{"compound": "α-Al2O3", "space_group": "R-3c", "system": "Fe on Al's site, charge -2, spin 3/2, about C3 symmetry, nucleus: Al with 6 O at 1.77 to 2.03 Å, 3.1 Å from the atom with the most spin, mean of 3 alike", "method": "DD-PBE0 on HSE06 geometries", "remark": "the isotropic part lacks core polarization", "²⁷Al Fermi contact coupling A_iso [MHz]": 0.60, "²⁷Al dipolar hyperfine coupling b (A∥ = a_iso + 2b) [MHz]": 0.68}